formula	symmetry	case	expt.	functional	result
Mn3O4	I41/amd	(001) surface, ending in half a plane of Mn over Mn2O4, from the bulk band edges	-	r2SCAN+U	IP 5.39 eV
NdFe4Sb12	#204	(110) face, terminated by a half layer of Sb, with Fe2Sb2 beneath	-	r2SCAN	work function Φ 4.59 eV
spinel zinc aluminum sulfide	-	S on the Al site (S_Al)	-	r2SCAN with HSE06 band edges	ZPL energy for hole capture by the 0 charge state 1.91 eV; reorganisation energy λ for hole capture by a centre of charge 0 0.75 eV; mean phonon energy ħω for hole capture at q = 0 27 meV; lower bound on the Huang–Rhys factor S for hole capture in charge state 0 28.0; classical activation barrier to radiationless hole capture at a centre of charge 0 0.46 eV; luminescence peak if a centre of charge 0 captures a hole radiatively 1.17 eV
ZrI3 (zirconium(III) iodide)	#193	-	formation enthalpy = -431 kJ/mol (hexagonal)	r2SCAN+rVV10	enthalpy of formation -1.11 eV/atom